Calculated properties

Calculations on interstitial H in amorphous In-Ga-Zn oxide (In:Ga:Zn = 2:1:3) (mean over sites) with HISS (remark: a learned potential made the glass; not checked against measurements; only 10 of 28 sites gave a value; in r2SCAN it would probably ionise first at some sites; a larger cell would probably lower r2SCAN's barrier at most sites) yield an E$_a$,min of the single hop from H on metal to hydroxyl, q = -1 of 1.21 eV.
With hybrid DFT (HSE06), we obtain for interstitial H in amorphous Ga-Zn-O with an Ga/Zn atomic ratio of 5/1 (averaged over 4 sites, each with 1 Ga neighbours) (remark: a learned potential made the glass; not checked against measurements) an E$_a$,min of the single hop from H on metal to hydroxyl, q = -1 of 1.36 eV.